When Ir-doped Σ5 (310)[001] symmetric tilt grain boundary of bcc Mo (A = 0.78 nm² per solute) is calculated with r2SCAN (remark: only its sign was checked against measurements), the Rice-Wang strengthening energy per solute atom (positive = strengthening, negative = embrittling), solute in its most stable site on either fracture surface is -0.29 eV and the areal change in separation energy caused by the solute, for the most favorable site on either fracture surface is -0.06 J/m². We ran PBEsol on Ag in the Σ5 (001) twist grain boundary of FCC Ir (A = 0.74 nm² per solute) (remark: only its sign in r2SCAN was checked against measurements) and found that its Rice-Wang strengthening energy per solute atom (positive = strengthening, negative = embrittling), solute in its most stable site on either fracture surface is -1.01 eV.